First-principles data

SrSn5 [Immm]
functional: r2SCAN
permittivity at 633 nm (ε1): -21
permittivity at 633 nm (ε2): 21